DFT results

compound & system & functional & remark & ΔBE(O 1s) relative to the O mean in the defect-free film [eV] \\
\hline
a-InGaZnO$_{4}$ (low density, 4.75 g/cc) & O atom (neighbours Ga at 1.92 Å (which has 4 O), In at 2.19 Å (5 O), In at 2.23 Å (5 O), Zn at 2.23 Å (4 O); 3.85 Å from the defect) at an O vacancy (charge 0; the missing O was bonded to 2 Ga and 1 Zn; nearest metals Ga at 2.1 Å, Ga at 2.4 Å, Zn at 2.6 Å, In at 3.6 Å and In at 3.6 Å) & r2SCAN ΔSCF & not checked against measurements; a learned potential made the glass & -0.20 \\